At the HISS level, substitutional nitrogen on the oxygen site (N_O) in hafnium zirconate (HfZrO₄) (Pc) (on the O site with 2 Hf + 2 Zr neighbours at a mean 2.19 Å, net spin 1 μB at charge +4 and 0 μB at charge +3) (remark: it has rearranged away from the named sites; one charge is never the lowest (negative U)) shows a configuration coordinate displacement ΔQ for the +4/+3 transition of 3.16 amu^½ Å and a maximum ionic displacement between the +4 and +3 charge states of 0.17 Å.
At the HSE level, interstitial H atom in the vicinity of the a-HfO₂/a-SiO₂ interface (0.1 Å into the amorphous HfO2 from interface 1, bonded to 1 O at charge +1, bonded to 1 Si at charge -1) (remark: one site in one model; includes a wider rearrangement of the stack; not converged with the cell's size; this method missed its lab check; includes rebonding) shows a configuration coordinate displacement ΔQ for the +1/-1 transition of 16.3 amu^½ Å.